1. ordered MgIn₂.₅Ga₀.₅ (space group Cmcm, orthorhombic): r2SCAN average Bader charge of Mg 1.45 e, average Bader charge of In -0.32 e, average Bader charge of Ga -1.29 e
2. YMnC₂ (space group Amm2, orthorhombic): r2SCAN fractional change in magnetic moment per fractional change in volume 0.92, modulus of hydrostatic compression 133 GPa